DFT results

According to RPBE ΔSCF on r2SCAN+rVV10 geometries, a C atom (bonded to O and 2 C) of intact adsorbed acetylacetone (enol) on clean CoSi$_2$(111) with the surface stacking sequence Si/Co/Si (θ = 0.91 nm⁻²) (remark: not checked against measurements) has a core-level C 1s binding-energy shift (relative to C bonded to O and 2 C in gaseous Hacac, 1.31, 1.38 and 1.49 Å from its heavy neighbours, after adding the adsorbate-free surface's work function) of -1.96 eV.

At the PBEsol ΔSCF on r2SCAN+rVV10 geometries level, a surface Zr atom (bonded to 6 O, and to Cl of the adsorbate; 1.3 Å below the adsorbate-free surface's top heavy atom; one of 4 alike) beside reacted Si2Cl6 (split into Cl4Si2 (on O and Zr) and 2 × Cl (on Zr)) on clean ($\bar{1}$11)-oriented monoclinic ZrO$_2$ surface (θ = 0.75 nm⁻²) (remark: its lab check passed, but had no case like this; its calibration, in a metal, may not carry over; other products may be lower; less sure for a transition metal in a compound) shows a Zr 3d5/2 BE (vs. E$_{vac}$ of the adsorbate-free surface, one-point calibration to experiment) of 186.39 eV.

At the ωB97M-V//PBE0-D3(BJ) level, the gas-phase reaction Rh(EtCp)(chd) + NH3 → Rh(NH2)(chd) + EtCpH (chd: 1,3-cyclohexadiene) (remark: not checked against measurements) shows a molar enthalpy of reaction, Δ_rH_m, at 298 K of 208.7 kJ/mol, a Gibbs free energy change of the reaction at 298 K and 1 bar of 194 kJ/mol, a Gibbs free energy change of the reaction at 500 K and 1 bar of 183 kJ/mol and a Gibbs free energy change of the reaction at 700 K and 1 bar of 172 kJ/mol.

According to LDA, Pca21-phase Hf$_{0.5}$Zr$_{0.5}$O$_2$ doped with 6.25% La and 3.12% Ti (cation-site basis) and containing 1.56% compensating O vacancies (O-site basis) (zero stress, single Zr$_{15}$Hf$_{14}$La$_2$TiO$_{63}$ SQS, homogeneous polarization switching via Pbcm, O ions crossing the cation planes) (remark: the same calculation in r2SCAN+rVV10 missed its lab check; real films switch at far lower fields) has a forward-switching intrinsic E$_c$, from the steepest gradient of the energy–polarization path of 15.3 MV/cm and an E$_c$,int from the path's maximum slope, backward direction of 15.9 MV/cm.

At the RPBE//rev-vdW-DF2 level, an adlayer of CO on Al/Ni-terminated NiAl(110) (0.94 nm² cell) (remark: not checked against measurements; a forced packing, past saturation; lies above a mixture of thinner and denser layers in rev-vdW-DF2) shows an E$_{ads}$ per adsorbate at 13.8 nm⁻² (average, negative = bound) of -0.14 eV.

According to r²SCAN, an O atom (bonded to 1 In, 1 Ga and 1 Zn; 3.10 Å from the defect) at an O vacancy (charge 0; the missing O was bonded to 2 In and 1 Ga; nearest metals In at 2.4 Å, In at 2.5 Å, Ga at 3.1 Å, Ga at 3.4 Å and In at 3.5 Å) in low-density non-crystalline InGaZnO$_4$ (mass density 5.24 g/cm³) (remark: not checked against measurements; a learned potential made the glass; with the core hole its sign may differ) has an initial-state O 1s core-level shift (CLS) from the mean O binding energy in the defect-free film of 0.26 eV and an initial-state contribution to the O 1s binding energy shift, referenced to the same atom with no defect present of 0.39 eV.

At the LAK on r2SCAN geometries level, an O atom (bonded to 2 In and 2 Zn; 3.40 Å from the defect) at interstitial H (charge -1; as H on metal; nearest metals In at 1.8 Å, In at 2.0 Å, In at 2.8 Å, In at 3.0 Å and In at 3.4 Å) in a-InGaZnO (In:Ga:Zn = 3:1:2) (remark: such values missed their lab check; a learned potential made the glass; usually not the lowest form at this charge; includes a lasting rearrangement of the glass) shows a ¹⁷O quadrupole coupling constant (C_Q) of 2.74 MHz.

According to r2SCAN+rVV10, a free-standing (011) film of 8 cation layers cut from polar orthorhombic (Pca21) HfO2 (polar axis c, with 1 H2O taken up on each face per 37 Å² cell) (remark: not checked against measurements; rough) has a triplet–singlet energy difference (positive when the singlet is lower) of 4.9 eV.

At the HSE06 on r2SCAN+rVV10 geometries level, hexagonal AlN (layered, sheets fixed flat) with an average Sc cation-site occupancy of 25% and the dopants limited to every second layer perpendicular to c (fully relaxed Al$_{36}$Sc$_{12}$N$_{48}$ supercell) (remark: this method missed its lab check) shows a theoretical band-gap energy (counting any defect levels) of 3.5 eV.

According to r2SCAN-D4//ωB97X-D3(BJ), gaseous Mo(C4H6)(CO)⁺ (doublet, cation of: (butadiene)(carbonyl)molybdenum) (remark: a ground state's spin is unsure) has a ΔE$_{el}$(doublet → quartet) of 0.17 eV.

At the PBEsol + dilute-defect thermodynamics level, a Nb monovacancy in Al$_3$Nb intermetallic (I4/mmm, no. 139) (Al3Ti-type structure) (remark: the same calculation in r2SCAN missed its lab check on diffusion in compounds) shows an apparent defect formation energy at 300 °C, stoichiometric composition of 1.74 eV, an Arrhenius formation energy at 300 °C in Al-rich material (0.2 at.% excess Al) of 0.00 eV and an Arrhenius formation energy at 300 °C in Nb-rich material (0.2 at.% excess Nb) of 3.05 eV.

At the LAK level, H_i in a supercell of m-HfO$_2$(010) between Pt(111) electrode slabs (at interface 1, 1.7 Å away from the last atomic plane of the electrode, 9.4×10¹³ cm⁻²) (remark: one site in one model; run without spin; only its sign was checked against measurements) shows a ΔΦ$_e$, positive for increasing effective work function of -0.04 eV.